Q: What does r2SCAN meta-GGA give for Bi2SiO5 [Cmc21]?
A: The energy to create one oxygen vacancy on a crystal facet is 3.46 eV.

Q: What does r2SCAN meta-GGA give for CuSi$_{2}$P$_{3}$ [Cc, No. 9]?
A: The electronic contribution to the dielectric constant from r2SCAN is 12.68.

Q: What does r2SCAN meta-GGA give for MoYON [Pnma, No. 62] (ISPIN = 1)?
A: The mass density is 7.36 g cm⁻³, the atomisation energy per atom is 6.25 eV/atom and the N(E$_{F}$) is 0.129 per eV per atom.

Q: What does HSE06 hybrid DFT give for GdBN2 [R-3c]?
A: The computed minimum vertical gap between the valence and conduction bands is 3.29 eV.

Q: What does r2SCAN+rVV10 give for BaAu2SiSe4 [I222]?
A: The cell volume per atom is 27.0 Å3/atom.

Task: estimate the r2SCAN meta-GGA result for CuPd$_{3}$Er$_{4}$ [Pmm2, No. 25].
Answer: formation energy from the elements -0.82 eV/atom

Q: What does r2SCAN meta-GGA give for AuHf$_{15}$C$_{8}$N$_{8}$(01$\bar{1}$) surface [P1, No. 1]?
A: The γ$_{surf}$ is 2.18 J/m².

Q: What does r2SCAN, over all directions give for aluminum monoselenide [R$\bar{3}$m, No. 166]?
A: The electron effective mass is 0.45 mₑ.

Task: estimate the the study of a defect (r2SCAN, against HSE06's band edges) result for Tl on Mg's site in Mg2GeS4 [Pnma].
Answer: defect formation energy at mid-gap under the most favorable growth conditions 1.05 eV and E$_{form}$ (lowest-energy defect site, midgap E$_{F}$, growth conditions favouring the defect) 1.05 eV

Task: estimate the r2SCAN meta-GGA result for Cu3Ge [P63/mmc].
Answer: bulk modulus B$_{0}$ 145 GPa

Task: estimate the r2SCAN meta-GGA result for Cu$_{3}$SbTe$_{4}$ [I$\bar{4}$2m, No. 121].
Answer: formation energy from the elements -0.09 eV/atom

Q: What does r2SCAN meta-GGA give for the (001) surface of CeMnSi [P4/nmm] (remark: on (001), N next to Ce, H to Ce and Si)?
A: The activation barrier E$_{a}$ for NH$_{3}$(ads) dissociation calculated with the r2SCAN functional is 1.13 eV, the ΔE‡_diss from NH$_{3}$(g) (r²SCAN) is 0.36 eV and the E$_{TS}$(NH$_{3}$ dissociation, r²SCAN) is 0.364 eV.

Q: What does r2SCAN meta-GGA give for InPd$_{7}$Ge$_{2}$ [I4/mmm, No. 139]?
A: The cell volume per atom is 16.2 Å3/atom.

Q: What does r2SCAN+U give for the (112) surface of ZnNiGeO4 [P4122]?
A: The γ$_{surf}$ is 1.57 J/m².

Q: What does r2SCAN meta-GGA give for FeErCsSe$_{3}$(011) surface [Cmcm, No. 63]?
A: The γ$_{surf}$ is 0.38 J/m².

Task: estimate the r2SCAN meta-GGA result for NiNa$_{2}$O$_{3}$(131) surface [C2/m, No. 12] (ISPIN = 1).
Answer: γ$_{surf}$ 0.78 J/m²

Q: What does r2SCAN+rVV10 give for Hg$_{2}$TeS [Cm, No. 8]?
A: The mass density is 7.79 g cm⁻³, the ΔE vs. competing phases is 41 meV/atom, the atomisation energy per atom is 1.91 eV/atom and the N(E$_{F}$) is 0.01 per eV per atom.

Task: estimate the DFT-LDA result for Ti$_{35}$Mg [P$\bar{6}$m2, No. 187].
Answer: bulk modulus B$_{0}$ 123 GPa

Q: What does r2SCAN meta-GGA give for VTaN [P4/nmm, No. 129]?
A: The formation energy from the elements is -1.00 eV/atom.

Q: What does r2SCAN meta-GGA give for BiSr$_{2}$KF$_{8}$ [I4/mmm, No. 139]?
A: The mass density is 4.90 g cm⁻³, the ΔE vs. competing phases is 9 meV/atom and the atomisation energy per atom is 4.64 eV/atom.

Task: estimate the r2SCAN meta-GGA result for Sr2LaPt [Pnma].
Answer: cell volume per atom 36.8 Å3/atom

Q: What does r2SCAN meta-GGA give for AuSbO3 [C2/m]?
A: The bulk modulus B$_{0}$ is 77 GPa.

Q: What does r2SCAN+rVV10 give for CdIn4Sb4Se [R3m]?
A: The mass density is 5.62 g cm⁻³, the ΔE vs. competing phases is 20 meV/atom, the atomisation energy per atom is 2.85 eV/atom and the N(E$_{F}$) is 0.00 per eV per atom.

Q: What does r2SCAN meta-GGA give for interstitial Cl in Sr3Y(BO3)3 [R-3]?
A: The ΔM$_{tot}$ of the cell on adding one Cl atom is 1 μB.